We ran r2SCAN meta-GGA on Li7BaCd2 in P6/mmm and found that its density is 2.79 g/cm³, its energy above competing phases is 23 meV/atom, its cohesive energy is 1.64 eV/atom and its states at Fermi level is 0.50 per eV per atom.